Computed values

formula, space group, theory, result
Sc-Mg-Zr compound ScMg2Zr4, "Cmmm, no. 65", r2SCAN, unsigned quadrupole coupling constant (QCC) of Mg 4.19 MHz; position of the highest-frequency peak in the magnesium NQR spectrum 1.11 MHz
Sc2CuAl, P4/mmm, r2SCAN, unsigned quadrupole coupling constant (QCC) of Cu 3.83 MHz; position of the highest-frequency peak in the copper NQR spectrum 1.92 MHz; electric field gradient V_zz at Al -1.44 ×10²¹ V/m²; asymmetry parameter η of the Al EFG tensor 0.00; unsigned quadrupole coupling constant (QCC) of Al 5.09 MHz; position of the highest-frequency peak in the aluminum NQR spectrum 1.53 MHz
CsRbInBr3 (cesium rubidium indium bromide), "Cmmm, no. 65", r2SCAN+rVV10, unsigned quadrupole coupling constant (QCC) of Rb 1.25 MHz; position of the highest-frequency peak in the rubidium NQR spectrum 0.697 MHz; electric field gradient V_zz at In 1.23 ×10²¹ V/m²; asymmetry parameter η of the In EFG tensor 0.72; unsigned quadrupole coupling constant (QCC) of In 22.9 MHz; position of the highest-frequency peak in the indium NQR spectrum 3.65 MHz
BaVF5 (barium vanadium fluoride), "P212121, no. 19", r2SCAN+U, unsigned quadrupole coupling constant (QCC) of V 10.7 MHz; position of the highest-frequency peak in the vanadium NQR spectrum 2.26 MHz
Ag-Zn-Al compound Ag8Zn2Al, "C2/m, no. 12", r2SCAN, unsigned quadrupole coupling constant (QCC) of Al 2.09 MHz; position of the highest-frequency peak in the aluminum NQR spectrum 0.600 MHz
KNaGeO3, Pna21, r2SCAN, unsigned quadrupole coupling constant (QCC) of Na 1.60 MHz; position of the highest-frequency peak in the sodium NQR spectrum 0.868 MHz; electric field gradient V_zz at Ge -12.3 ×10²¹ V/m²; asymmetry parameter η of the Ge EFG tensor 0.83; unsigned quadrupole coupling constant (QCC) of Ge 58.5 MHz; position of the highest-frequency peak in the germanium NQR spectrum 9.19 MHz
Gd3ONSe2, "C2/m, no. 12", r2SCAN, unsigned quadrupole coupling constant (QCC) of N 0.814 MHz; position of the highest-frequency peak in the nitrogen NQR spectrum 0.628 MHz
KMgCoCl5 (potassium magnesium cobalt chloride), "C2/c, no. 15", r2SCAN+U+rVV10, unsigned quadrupole coupling constant (QCC) of Mg 6.91 MHz; position of the highest-frequency peak in the magnesium NQR spectrum 1.99 MHz; electric field gradient V_zz at Co -1.82 ×10²¹ V/m²; asymmetry parameter η of the Co EFG tensor 0.88; unsigned quadrupole coupling constant (QCC) of Co 18.5 MHz; position of the highest-frequency peak in the cobalt NQR spectrum 3.63 MHz
Sr-Pd-In-Bi compound Sr2Pd4InBi3, "P-4m2, no. 115", r2SCAN+rVV10, unsigned quadrupole coupling constant (QCC) of In 112 MHz; position of the highest-frequency peak in the indium NQR spectrum 18.7 MHz
Ca3Li4Ge2N6, "C2/m, no. 12", r2SCAN, unsigned quadrupole coupling constant (QCC) of Ge 51.9 MHz; position of the highest-frequency peak in the germanium NQR spectrum 8.08 MHz
CeRu3B2 (cerium ruthenium boride), "P6/mmm, no. 191", r2SCAN, unsigned quadrupole coupling constant (QCC) of B 0.104 MHz; position of the highest-frequency peak in the boron NQR spectrum 0.052 MHz
Ni2La3As2N3, "I4/mmm, no. 139", r2SCAN, unsigned quadrupole coupling constant (QCC) of As 103 MHz; position of the highest-frequency peak in the arsenic NQR spectrum 51.5 MHz